Simulation summary

Crystal	System	Functional	Remark	Result
amorphous indium zinc oxide with an atomic In:Zn ratio of 1:3	O atom (of a hydroxyl; neighbours Zn at 2.03 Å (which has 5 O), Zn at 2.19 Å (3 O), Zn at 2.19 Å (5 O); H at 0.977 Å; 0.98 Å from the defect) at interstitial H (charge -1; as a hydroxyl; nearest metals Zn at 2.5 Å, Zn at 2.6 Å, Zn at 2.7 Å, Zn at 2.7 Å and Zn at 2.8 Å)	HSE06 on r2SCAN geometries	such values missed their lab check; a learned potential made the glass; it may ionize in a larger cell; metals trap two of the electrons, and in HSE06 such forms are almost never as stable as charge +1; includes a lasting rearrangement of the glass	¹⁷O quadrupole coupling constant (C_Q) -5.59 MHz; electric field gradient asymmetry parameter 0.63
amorphous gallium zinc oxide with an atomic Ga:Zn ratio of 1:1	O atom (bonded to 1 Ga and 2 Zn; to 1 Ga and 3 Zn without the defect; 2.10 Å from the defect) at interstitial H (charge +1; as a hydroxyl; nearest metals Ga at 2.4 Å, Zn at 2.6 Å, Zn at 2.9 Å, Ga at 3.2 Å and Zn at 3.2 Å)	HSE06 on r2SCAN geometries	such values missed their lab check; a learned potential made the glass; includes a lasting rearrangement of the glass	¹⁷O quadrupole coupling constant (C_Q) -3.95 MHz
melt-quenched amorphous InGaZnO4 (quench rate 3 K/ps)	O atom (bonded to 1 In, 1 Ga and 1 Zn; to 2 In, 1 Ga and 1 Zn without the defect; 2.44 Å from the defect) at an O vacancy (charge +2; the missing O was bonded to 1 Ga and 2 Zn; nearest metals Zn at 2.1 Å, Ga at 2.1 Å, Zn at 2.9 Å, In at 2.9 Å and Ga at 3.1 Å)	LAK on r2SCAN geometries	such values missed their lab check; a learned potential made the glass; includes a lasting rearrangement of the glass	¹⁷O quadrupole coupling constant (C_Q) -3.89 MHz
amorphous indium gallium oxide with an atomic In:Ga ratio of 1:2	O atom (bonded to 2 In and 2 Ga at 1.93 to 2.25 Å), defect-free, quenched sample 4	r2SCAN with semicore states	such values missed their lab check; a learned potential made the glass	¹⁷O quadrupole coupling constant (C_Q) -3.50 MHz
amorphous In-Zn oxide (In:Zn = 1:2)	O atom (bonded to 2 In and 2 Zn; 3.27 Å from the defect) at interstitial H (charge -1; as H on metal; nearest metals Zn at 1.8 Å, In at 2.0 Å, In at 2.1 Å, Zn at 2.9 Å and Zn at 2.9 Å)	HSE06 on r2SCAN geometries	such values missed their lab check; a learned potential made the glass; usually not the lowest form at this charge; includes a lasting rearrangement of the glass	¹⁷O quadrupole coupling constant (C_Q) 1.73 MHz
amorphous gallium zinc oxide with an atomic Ga:Zn ratio of 1:2	O atom (bonded to 1 Ga and 2 Zn at 1.83 to 1.96 Å), defect-free, quenched sample 4	r2SCAN with semicore states	such values missed their lab check; a learned potential made the glass	¹⁷O quadrupole coupling constant (C_Q) 4.53 MHz
amorphous phase of In-Ga-Zn-O with 1:4:1 cation stoichiometry	O atom (bonded to 1 In, 2 Ga and 1 Zn; 2.57 Å from the defect) at an O vacancy holding one H (charge -1; as H on metal; the missing O was bonded to 2 Ga; nearest metals Ga at 1.9 Å, Ga at 2.3 Å, Zn at 2.6 Å, Ga at 2.9 Å and Zn at 3.0 Å)	LAK on r2SCAN geometries	such values missed their lab check; a learned potential made the glass; metals trap two of the electrons, and in HSE06 such forms are almost never as stable as charge +1	¹⁷O quadrupole coupling constant (C_Q) -2.80 MHz
amorphous indium gallium oxide with an atomic In:Ga ratio of 1:5	O atom (bonded to 3 Ga at 1.85 to 1.92 Å), defect-free, quenched sample 8	LAK on r2SCAN geometries	such values missed their lab check; a learned potential made the glass	¹⁷O quadrupole coupling constant (C_Q) 4.36 MHz
amorphous indium zinc oxide with an atomic In:Zn ratio of 2:1	O atom (bonded to 2 In and 1 Zn at 2.01 to 2.10 Å), defect-free, quenched sample 8	LAK on r2SCAN geometries	such values missed their lab check; a learned potential made the glass	¹⁷O quadrupole coupling constant (C_Q) 5.07 MHz
amorphous phase of In-Ga-Zn-O with 2:1:3 cation stoichiometry	O atom (bonded to 2 In and 1 Zn at 1.94 to 2.17 Å), defect-free, quenched sample 4	r2SCAN with semicore states	such values missed their lab check; a learned potential made the glass	¹⁷O quadrupole coupling constant (C_Q) 3.23 MHz
amorphous phase of In-Ga-Zn-O with 1:1:4 cation stoichiometry	O atom (bonded to 2 In, 1 Ga and 1 Zn; 3.10 Å from the defect) at an O vacancy (charge +2; the missing O was bonded to 2 In and 2 Zn; nearest metals Zn at 2.2 Å, Zn at 2.2 Å, Ga at 2.7 Å, In at 2.8 Å and In at 2.9 Å)	LAK on r2SCAN geometries	such values missed their lab check; a learned potential made the glass	¹⁷O quadrupole coupling constant (C_Q) 2.05 MHz
amorphous phase of In-Ga-Zn-O with 3:2:1 cation stoichiometry	O atom (bonded to 2 In and 1 Ga at 1.86 to 2.16 Å), defect-free, quenched sample 3	LAK on r2SCAN geometries	such values missed their lab check; a learned potential made the glass	¹⁷O quadrupole coupling constant (C_Q) 4.52 MHz
amorphous gallium zinc oxide with an atomic Ga:Zn ratio of 2:1	O atom (bonded to 2 Ga and 1 Zn; 3.01 Å from the defect) at an O vacancy with one H 2.6 Å away (charge -1; as H on metal; the missing O was bonded to 3 Ga; the metals nearest to the vacant site are Ga at 1.4 Å, Ga at 1.6 Å, Ga at 2.2 Å, Ga at 3.4 Å and Zn at 3.4 Å)	DFT-r2SCAN	such values missed their lab check; a learned potential made the glass; metals trap two of the electrons	¹⁷O quadrupole coupling constant (C_Q) 5.72 MHz; electric field gradient asymmetry parameter 0.37
amorphous phase of In-Ga-Zn-O with 2:3:1 cation stoichiometry	O atom (bonded to 1 In, 1 Ga and 1 Zn at 1.87 to 2.14 Å), defect-free, quenched sample 7	r2SCAN with semicore states	such values missed their lab check; a learned potential made the glass	¹⁷O quadrupole coupling constant (C_Q) -4.43 MHz
amorphous In-Zn oxide (In:Zn = 5:1)	O atom (bonded to 3 In; 3.60 Å from the defect) at an O vacancy (charge +2; the missing O was bonded to 4 In; nearest metals In at 2.3 Å, In at 2.7 Å, In at 2.7 Å, In at 2.9 Å and In at 3.5 Å)	LAK on r2SCAN geometries	such values missed their lab check; a learned potential made the glass; includes a lasting rearrangement of the glass	¹⁷O quadrupole coupling constant (C_Q) 3.38 MHz
amorphous indium gallium oxide with an atomic In:Ga ratio of 3:1	O atom (bonded to 4 In at 2.10 to 2.25 Å), defect-free, quenched sample 5	LAK on r2SCAN geometries	such values missed their lab check; a learned potential made the glass	¹⁷O quadrupole coupling constant (C_Q) -2.10 MHz
amorphous indium gallium oxide with an atomic In:Ga ratio of 2:1	O atom (bonded to 3 In; 4.00 Å from the defect) at interstitial H (charge -1; as a hydroxyl; nearest metals In at 2.4 Å, In at 2.5 Å, In at 2.5 Å, In at 2.9 Å and Ga at 3.2 Å)	LAK on r2SCAN geometries	such values missed their lab check; a learned potential made the glass; it may ionize in a larger cell; metals trap two of the electrons, and in HSE06 such forms are almost never as stable as charge +1; includes a lasting rearrangement of the glass	¹⁷O quadrupole coupling constant (C_Q) 5.92 MHz
amorphous gallium zinc oxide with an atomic Ga:Zn ratio of 1:5	O atom (bonded to 4 Zn at 1.90 to 1.97 Å), defect-free, quenched sample 5	LAK on r2SCAN geometries	such values missed their lab check; a learned potential made the glass	¹⁷O quadrupole coupling constant (C_Q) -1.54 MHz
amorphous In-Ga oxide (In:Ga = 1:1)	O atom (bonded to 1 In and 2 Ga; to 2 In and 2 Ga without the defect; 4.00 Å from the defect) at interstitial H (charge -1; as a hydroxyl; nearest metals Ga at 2.6 Å, In at 2.7 Å, In at 2.9 Å, In at 2.9 Å and Ga at 2.9 Å)	HSE06 on r2SCAN geometries	such values missed their lab check; a learned potential made the glass; metals trap two of the electrons, and in HSE06 such forms are almost never as stable as charge +1	¹⁷O quadrupole coupling constant (C_Q) 4.19 MHz
amorphous In2O3	O atom (bonded to 3 In; 3.60 Å from the defect) at an O vacancy (charge +2; the missing O was bonded to 4 In; nearest metals In at 2.3 Å, In at 2.5 Å, In at 2.5 Å, In at 2.7 Å and In at 3.7 Å)	LAK on r2SCAN geometries	such values missed their lab check; a learned potential made the glass	¹⁷O quadrupole coupling constant (C_Q) 3.61 MHz
amorphous phase of In-Ga-Zn-O with 1:3:6 cation stoichiometry	O atom (bonded to 1 In, 1 Ga and 2 Zn at 1.83 to 2.33 Å), defect-free, quenched sample 5	r2SCAN with semicore states	such values missed their lab check; a learned potential made the glass	¹⁷O quadrupole coupling constant (C_Q) 3.27 MHz
amorphous phase of In-Ga-Zn-O with 3:1:1 cation stoichiometry	O atom (bonded to 3 In; to 3 In and 1 Ga without the defect; 3.36 Å from the defect) at an O vacancy (charge 0; the missing O was bonded to 4 In; nearest metals In at 1.8 Å, In at 2.1 Å, In at 2.4 Å, In at 2.6 Å and In at 3.8 Å)	LAK on r2SCAN geometries	such values missed their lab check; a learned potential made the glass	¹⁷O quadrupole coupling constant (C_Q) 3.05 MHz
amorphous phase of In-Ga-Zn-O with 2:1:2 cation stoichiometry	O atom (bonded to 3 In and 1 Ga; 2.68 Å from the defect) at an O vacancy holding one H (charge +1; as H on metal; the missing O was bonded to 2 In and 1 Ga; nearest metals In at 2.0 Å, Ga at 2.0 Å, In at 2.1 Å, Ga at 3.2 Å and Zn at 3.6 Å)	HSE06 on r2SCAN geometries	such values missed their lab check; a learned potential made the glass; includes a lasting rearrangement of the glass	¹⁷O quadrupole coupling constant (C_Q) 2.57 MHz
amorphous phase of In-Ga-Zn-O with 1:2:1 cation stoichiometry	O atom (bonded to 2 Ga and 1 Zn at 1.83 to 2.03 Å), defect-free, quenched sample 6	r2SCAN with semicore states	such values missed their lab check; a learned potential made the glass	¹⁷O quadrupole coupling constant (C_Q) 4.59 MHz
amorphous indium zinc oxide with an atomic In:Zn ratio of 1:1	O atom (bonded to 1 In and 3 Zn; 2.93 Å from the defect) at an O vacancy holding one H (charge +1; as H on metal; the missing O was bonded to 1 In and 3 Zn; nearest metals Zn at 2.0 Å, In at 2.2 Å, Zn at 2.3 Å, In at 3.0 Å and Zn at 3.1 Å)	HSE06 on r2SCAN geometries	such values missed their lab check; a learned potential made the glass; includes a lasting rearrangement of the glass	¹⁷O quadrupole coupling constant (C_Q) -1.57 MHz
amorphous gallium zinc oxide with an atomic Ga:Zn ratio of 5:1	O atom (bonded to 2 Ga and 1 Zn at 1.84 to 1.98 Å), defect-free, quenched sample 7	r2SCAN with semicore states	such values missed their lab check; a learned potential made the glass	¹⁷O quadrupole coupling constant (C_Q) 5.51 MHz